At the HSE06 on r²SCAN geometries level, a Ga atom (neighbours O at 1.81, 1.86 and 1.89 Å; nearest metal Ga at 3.00 Å; 1.82 Å from the defect) with the most spin in its sphere at an O vacancy with one H 2.5 Å away (charge 0; as H on metal; the missing O was bonded to 1 In and 3 Ga; the metals nearest to the vacant site are Ga at 1.8 Å, Ga at 2.0 Å, Ga at 2.3 Å, In at 2.6 Å and Ga at 3.2 Å) in amorphous ternary oxide containing indium and gallium in a mole ratio of 1 to 2 (remark: not checked against measurements; a learned potential made the glass; this method's Ga and In couplings were 30 to 70% too small in two measured radicals; the isotropic part lacks core polarization; this form is never the stable one in HSE06) shows an isotropic hyperfine coupling a$_{iso}$ of gallium-69 of 2085 MHz, a smallest-magnitude principal value of the ⁶⁹Ga hyperfine tensor of 2011 MHz, an intermediate-magnitude principal value of the ⁶⁹Ga hyperfine tensor of 2013 MHz and a gallium-69 principal hyperfine parameter A of largest magnitude of 2231 MHz.
According to HSE06 on r²SCAN geometries, the metal with the most spin at an O vacancy holding one H (charge 0; with one electron trapped on metals) in amorphous In-Ga-Zn oxide (In:Ga:Zn = 1:1:4) (remark: not checked against measurements; a learned potential made the glass; this method's Ga and In couplings were 30 to 70% too small in two measured radicals; the isotropic part lacks core polarization; such forms are almost never the stable ones; some sites may ionize in a larger cell; some sites have a separate and much higher structure than the next lower charge's) has an A$_{iso}$(⁶⁹Ga), maximum over 5 sites where that is Ga of 2829 MHz and a 1σ of the isotropic ⁶⁹Ga HFC over 5 sites where that metal is Ga of 592 MHz.
According to HSE06 on r²SCAN geometries, a Ga atom (neighbours O at 1.84, 1.89 and 1.95 Å; nearest metal In at 2.97 Å; 1.75 Å from the defect) with the most spin in its sphere at an O vacancy with one H 2.0 Å away (charge 0; as H on metal; the missing O was bonded to 1 In, 1 Ga and 1 Zn; the metals nearest to the vacant site are Ga at 1.7 Å, In at 2.3 Å, Zn at 2.6 Å, Zn at 2.9 Å and Ga at 3.4 Å) in amorphous In-Ga-Zn-O (In:Ga:Zn = 2:1:1) (remark: not checked against measurements; a learned potential made the glass; this method's Ga and In couplings were 30 to 70% too small in two measured radicals; the isotropic part lacks core polarization; this form is never the stable one in HSE06) has an isotropic hyperfine coupling a$_{iso}$ of gallium-69 of 2593 MHz, a smallest-magnitude principal value of the ⁶⁹Ga hyperfine tensor of 2515 MHz, an intermediate-magnitude principal value of the ⁶⁹Ga hyperfine tensor of 2517 MHz and a gallium-69 principal hyperfine parameter A of largest magnitude of 2746 MHz.
At the HSE06 on r²SCAN geometries level, a Ga atom (neighbours O at 1.84, 1.84, 1.88 and 2.11 Å; H at 1.90 Å; nearest metal Zn at 2.94 Å; 1.9 Å from the defect) at an O vacancy holding one H (charge 0; as H on metal; the missing O was bonded to 1 In, 1 Ga and 2 Zn; nearest metals In at 1.6 Å, Zn at 2.3 Å, Zn at 2.4 Å, Ga at 2.4 Å and Ga at 3.5 Å) in amorphous In-Ga-Zn oxide (In:Ga:Zn = 1:1:2) (remark: not checked against measurements; a learned potential made the glass; this method's Ga and In couplings were 30 to 70% too small in two measured radicals; the isotropic part lacks core polarization; this form is never the stable one in HSE06) shows an isotropic hyperfine coupling a$_{iso}$ of gallium-69 of 87.0 MHz, a smallest-magnitude principal value of the ⁶⁹Ga hyperfine tensor of 73.0 MHz, an intermediate-magnitude principal value of the ⁶⁹Ga hyperfine tensor of 75.0 MHz and a gallium-69 principal hyperfine parameter A of largest magnitude of 115 MHz.
At the HSE06 on r²SCAN geometries level, a Ga atom (neighbours O at 1.80, 1.83 and 1.84 Å; H at 1.74 Å; nearest metal Zn at 2.93 Å; 1.74 Å from the defect) at an O vacancy holding one H (charge 0; as H on metal; the missing O was bonded to 2 Ga and 2 Zn; nearest metals Zn at 2.0 Å, Zn at 2.1 Å, Ga at 2.1 Å, Ga at 2.3 Å and Zn at 3.1 Å) in amorphous In-Ga-Zn oxide (In:Ga:Zn = 1:3:6) (remark: not checked against measurements; a learned potential made the glass; this method's Ga and In couplings were 30 to 70% too small in two measured radicals; the isotropic part lacks core polarization; this form is never the stable one in HSE06) shows an isotropic hyperfine coupling a$_{iso}$ of gallium-69 of 55.6 MHz, a smallest-magnitude principal value of the ⁶⁹Ga hyperfine tensor of 49.2 MHz, an intermediate-magnitude principal value of the ⁶⁹Ga hyperfine tensor of 49.5 MHz and a gallium-69 principal hyperfine parameter A of largest magnitude of 68.2 MHz.
According to HSE06 on r²SCAN geometries, a Ga atom (neighbours O at 1.84, 1.89 and 2.14 Å; H at 1.99 Å; nearest metal Zn at 2.73 Å; 1.87 Å from the defect) with the most spin in its sphere at an O vacancy holding one H (charge 0; as H on metal; the missing O was bonded to 2 Ga and 1 Zn; nearest metals Ga at 1.7 Å, Ga at 1.9 Å, Zn at 2.6 Å, Ga at 3.0 Å and Ga at 3.2 Å) in amorphous In-Ga-Zn-O (In:Ga:Zn = 1:2:1) (remark: not checked against measurements; a learned potential made the glass; it may ionize in a larger cell; this method's Ga and In couplings were 30 to 70% too small in two measured radicals; the isotropic part lacks core polarization; this form is never the stable one in HSE06) has an isotropic hyperfine coupling a$_{iso}$ of gallium-69 of 3704 MHz, a smallest-magnitude principal value of the ⁶⁹Ga hyperfine tensor of 3636 MHz, an intermediate-magnitude principal value of the ⁶⁹Ga hyperfine tensor of 3638 MHz and a gallium-69 principal hyperfine parameter A of largest magnitude of 3837 MHz.
According to HSE06 on r²SCAN geometries, a Ga atom (neighbours O at 1.79, 1.82 and 1.85 Å; H at 1.84 Å; nearest metal Ga at 3.29 Å; 1.83 Å from the defect) at an O vacancy holding one H (charge 0; as H on metal; the missing O was bonded to 2 Ga and 1 Zn; nearest metals Ga at 1.8 Å, Ga at 1.8 Å, In at 3.0 Å, Zn at 3.1 Å and Zn at 4.0 Å) in amorphous InGaZnO4 of low density (5.24 g/cm³) (remark: not checked against measurements; a learned potential made the glass; this method's Ga and In couplings were 30 to 70% too small in two measured radicals; the isotropic part lacks core polarization; this form is never the stable one in HSE06) has an isotropic hyperfine coupling a$_{iso}$ of gallium-69 of -12.8 MHz, a smallest-magnitude principal value of the ⁶⁹Ga hyperfine tensor of -4.2 MHz, an intermediate-magnitude principal value of the ⁶⁹Ga hyperfine tensor of -16.9 MHz and a gallium-69 principal hyperfine parameter A of largest magnitude of -17.4 MHz.
According to LAK on r²SCAN geometries, a Ga atom (neighbours O at 1.81, 1.82 and 1.87 Å; nearest metal Ga at 2.80 Å; 1.83 Å from the defect) with the most spin in its sphere at an O vacancy with one H 2.5 Å away (charge 0; as H on metal; the missing O was bonded to 2 Ga and 1 Zn; the metals nearest to the vacant site are Ga at 1.7 Å, Ga at 1.8 Å, Zn at 2.4 Å, Ga at 2.9 Å and Ga at 3.1 Å) in amorphous ternary oxide containing gallium and zinc in a mole ratio of 5 to 1 (remark: not checked against measurements; a learned potential made the glass; the isotropic part lacks core polarization; this form is never the stable one in HSE06) has an isotropic hyperfine coupling a$_{iso}$ of gallium-69 of 1144 MHz, a smallest-magnitude principal value of the ⁶⁹Ga hyperfine tensor of 1069 MHz, an intermediate-magnitude principal value of the ⁶⁹Ga hyperfine tensor of 1070 MHz and a gallium-69 principal hyperfine parameter A of largest magnitude of 1292 MHz.